Task: estimate the HSE06 hybrid DFT result for niobium molybdenum silicide (Nb2Mo3Si) (Cmmm, No. 65).
Answer: volume per atom 15.6 A^3/atom

Task: estimate the r2SCAN+SOC result for the Al-Ru-Ga compound AlRuGa (Cmcm, No. 63).
Answer: volume per atom 13.8 A^3/atom